DFT results

1. trigonal calcium perrhenate (CaRe2O8) (P-3m1, trigonal): r2SCAN+rVV10 bulk modulus 29 GPa
2. orthorhombic Ti3GeO8 (C222, orthorhombic): r²SCAN bulk modulus 200 GPa
3. tetragonal Sc5BSe4 (I4/m, tetragonal): r²SCAN bulk modulus 84 GPa
4. monoclinic SnSc4O (C2/c, monoclinic): r²SCAN bulk modulus 81 GPa